Calculated properties

With LDA on r²SCAN+rVV10 geometries, we obtain for a substrate-free GeO2 film (tetragonal rutile, P42/mnm) with (110) orientation and 6 layers of cations (2×1 cell, bare, 2 N on O sites and 1 O vacancy per 36 Å² cell, dopants in the second cation layer) (remark: not checked against measurements) a nitrogen incorporation energy with uptake of NH3 and release of H2O of 2.362 eV per N and a doping-induced change in the vacuum level difference (dopant-side surface minus opposite surface) of -1.51 eV.